Simulation summary

trigonal YCuSe<sub>2</sub> (space group P3m1), neutral H<sub>i</sub> defect, 36-atom host supercell / PBEsol / net spin magnetic moment per cell 0.998 μ_B / maximum spin magnetic moment on a single atom 0.177 μ_B
D019 MoCo<sub>3</sub> (space group P6<sub>3</sub>/mmc), Ti<sub>Mo</sub> defect, site fraction 1/6 / PBEsol (remark: doubtful) / net spin magnetic moment per cell 0.972 μ_B
SrGe<sub>2</sub>I<sub>6</sub>, neutral Vac<sub>I</sub> defect (next to 3 Ge) in a sheet, 27-atom host supercell / PBEsol / net spin magnetic moment per cell 1 μ_B / maximum spin magnetic moment on a single atom 0.069 μ_B
rhombohedral KNaPb<sub>2</sub>Br<sub>6</sub> (space group R3), neutral Vac<sub>Pb</sub> defect (site 2 of 2), 30-atom host supercell / r2SCAN+rVV10 / net spin magnetic moment per cell 0.000 μ_B / maximum spin magnetic moment on a single atom 0.000 μ_B
monoclinic NaInSeTe (space group Cc), Bi<sub>Te</sub> defect, site fraction 1/8 / HLE16 / net spin magnetic moment per cell 0.996 μ_B / maximum spin magnetic moment on a single atom 0.500 μ_B
monoclinic CaOF (space group C2/m), N<sub>O</sub> defect, with 12.5% nitrogen / r2SCAN+D3(BJ) / net spin magnetic moment per cell 1 μ_B / maximum spin magnetic moment on a single atom 0.392 μ_B
triclinic InSe<sub>3</sub> (space group P1), Bi<sub>Se</sub> defect (site 6 of 6), with 2.78% bismuth / rVV10 / net spin magnetic moment per cell 1 μ_B / maximum spin magnetic moment on a single atom 0.276 μ_B
monoclinic Ba<sub>2</sub>BiTaO<sub>6</sub>, Ru<sub>Bi</sub> defect, site fraction 1/4 / PBEsol / net spin magnetic moment per cell 1 μ_B / maximum spin magnetic moment on a single atom 0.601 μ_B
Rb3MnH5 (space group I4/mcm), Cr substituting for Mn, 1 in 4 / mTASK (remark: not the ground state) / net spin magnetic moment per cell 19 μ_B / maximum spin magnetic moment on a single atom 4.551 μ_B
monoclinic Cd<sub>3</sub>HgSe<sub>4</sub> (space group Pm), neutral Vac<sub>Hg</sub> defect, 32-atom host supercell / r2SCAN+D4 (remark: doubtful: the moment doesn't fit the electron count, so bands are partly filled on this k-mesh) / net spin magnetic moment per cell 1.246 μ_B / maximum spin magnetic moment on a single atom 0.178 μ_B
monoclinic LiCaAlN<sub>2</sub> (space group P2<sub>1</sub>/c), Ag<sub>Ca</sub> defect, site fraction 1/8 / PBEsol / net spin magnetic moment per cell 0.993 μ_B / maximum spin magnetic moment on a single atom 0.208 μ_B
trigonal NaLiBe<sub>2</sub>P<sub>2</sub> (space group P-3m1), Al<sub>Be</sub> defect, site fraction 1/8 / HSE06 (remark: doubtful) / net spin magnetic moment per cell 0.000 μ_B / maximum spin magnetic moment on a single atom 0.000 μ_B
tetragonal Cr<sub>4</sub>NiGaS<sub>8</sub> (space group I-4m2), neutral Ga<sub>Cr</sub> defect, 28-atom host supercell / r2SCAN+rVV10 / net spin magnetic moment per cell 23 μ_B / maximum spin magnetic moment on a single atom 2.861 μ_B
monoclinic Mg<sub>2</sub>TaN<sub>3</sub> (space group C2/m), Mo<sub>Ta</sub> defect, site fraction 1/6 / r2SCAN / net spin magnetic moment per cell 1 μ_B
monoclinic CaMnF<sub>5</sub> (space group C2/c), Mg<sub>Mn</sub> defect, site fraction 1/4 / r2SCAN+rVV10 (remark: not the ground state) / net spin magnetic moment per cell 11 μ_B / maximum spin magnetic moment on a single atom 3.190 μ_B
monoclinic VNbO<sub>4</sub> (space group C2/c), Ni<sub>V</sub> defect, site fraction 1/4 / AM05 (remark: doubtful: the moment doesn't fit the electron count, so bands are partly filled on this k-mesh) / net spin magnetic moment per cell 6.819 μ_B / maximum spin magnetic moment on a single atom 1.482 μ_B
orthorhombic In<sub>3</sub>GaP<sub>4</sub> (space group I2<sub>1</sub>2<sub>1</sub>2<sub>1</sub>), neutral Vac<sub>In</sub> defect (site 2 of 3), 32-atom host supercell / r2SCAN (remark: doubtful: the moment doesn't fit the electron count, so bands are partly filled on this k-mesh) / net spin magnetic moment per cell 0.847 μ_B / maximum spin magnetic moment on a single atom 0.123 μ_B
rhombohedral TiBiAl<sub>2</sub>O<sub>6</sub> (space group R3), neutral Vac<sub>O</sub> defect (site 2 of 2), 40-atom host supercell / HSE03 / net spin magnetic moment per cell 4 μ_B / maximum spin magnetic moment on a single atom 0.780 μ_B
monoclinic CuHgF<sub>5</sub> (space group C2/m), Zn<sub>Cu</sub> defect, site fraction 1/4 / r2SCAN (remark: doubtful: the moment doesn't fit the electron count, so bands are partly filled on this k-mesh) / net spin magnetic moment per cell 1.695 μ_B / maximum spin magnetic moment on a single atom 1.104 μ_B
stibnite diantimony trisulfide, Mn<sub>Sb</sub> defect (5-fold site), site fraction 1/16 / rVV10 / net spin magnetic moment per cell 4 μ_B / maximum spin magnetic moment on a single atom 3.464 μ_B
monoclinic tungstia (space group P2<sub>1</sub>/c), Lu<sub>W</sub> defect (site 2 of 2), site fraction 1/8 / PBEsol / net spin magnetic moment per cell 3 μ_B / maximum spin magnetic moment on a single atom 0.400 μ_B
pyrite-type SnO2 (space group Pa-3), Ir substituting for Sn, 1 in 8 / PBEsol+SOC (remark: doubtful: the moment doesn't fit the electron count, so bands are partly filled on this k-mesh) / net spin magnetic moment per cell 0.757 μ_B / maximum spin magnetic moment on a single atom 0.439 μ_B / maximum on-site orbital magnetic moment (absolute value) 0.296 μ_B
monoclinic AlBrI<sub>2</sub> (space group Cm), neutral Al<sub>i</sub> defect, 36-atom host supercell / r2SCAN+D3(BJ) / net spin magnetic moment per cell 1 μ_B / maximum spin magnetic moment on a single atom 0.203 μ_B
chalcopyrite CdGeAs2 (space group I-42d), Nb substituting for Cd, 1 in 10 / WC (remark: doubtful: the moment doesn't fit the electron count, so bands are partly filled on this k-mesh) / net spin magnetic moment per cell 1.111 μ_B / maximum spin magnetic moment on a single atom 0.772 μ_B
Cs2PtCl4 (space group P4/mmm), neutral Cl vacancy, 28-atom cell / WC / net spin magnetic moment per cell 1 μ_B / maximum spin magnetic moment on a single atom 0.663 μ_B
monoclinic Cs<sub>2</sub>Hg<sub>3</sub>Se<sub>4</sub> (space group C2/m), neutral Cs<sub>i</sub> defect, 36-atom host supercell / mTASK / net spin magnetic moment per cell 0.994 μ_B / maximum spin magnetic moment on a single atom 0.237 μ_B
trigonal In<sub>5</sub>AlP<sub>2</sub>As<sub>4</sub> (space group P3m1), neutral Vac<sub>As</sub> defect (site 4 of 4), 48-atom host supercell / r2SCAN (remark: doubtful: the moment doesn't fit the electron count, so bands are partly filled on this k-mesh) / net spin magnetic moment per cell 0.556 μ_B / maximum spin magnetic moment on a single atom 0.054 μ_B
orthorhombic InGa<sub>2</sub>AlAs<sub>4</sub> (space group Pmm2), neutral Vac<sub>Ga</sub> defect (site 1 of 2), 32-atom host supercell / PBEsol (remark: doubtful) / net spin magnetic moment per cell 0.188 μ_B / maximum spin magnetic moment on a single atom 0.015 μ_B
orthorhombic ZrTa<sub>2</sub>MoS<sub>8</sub> (space group Pmm2), neutral Mo<sub>Ta</sub> defect (site 1 of 2), 24-atom host supercell / r2SCAN+rVV10 (remark: doubtful) / net spin magnetic moment per cell 2.995 μ_B / maximum spin magnetic moment on a single atom 1.163 μ_B
trigonal Ba<sub>3</sub>NiSb<sub>2</sub>O<sub>9</sub> (space group P-3m1), Sn<sub>Sb</sub> defect, site fraction 1/4 / SOGGA11 (remark: doubtful: the moment doesn't fit the electron count, so bands are partly filled on this k-mesh) / net spin magnetic moment per cell 3.187 μ_B / maximum spin magnetic moment on a single atom 1.639 μ_B
hexagonal perovskite Ba<sub>5</sub>Ta<sub>4</sub>O<sub>15</sub>, Ir<sub>Ta</sub> defect (3-fold site), site fraction 1/4 / PBE0 / net spin magnetic moment per cell 2 μ_B / maximum spin magnetic moment on a single atom 1.061 μ_B
Cs2PtP2 (space group C2/c), C substituting for P, 1 in 12 / PBEsol / net spin magnetic moment per cell 1 μ_B / maximum spin magnetic moment on a single atom 0.165 μ_B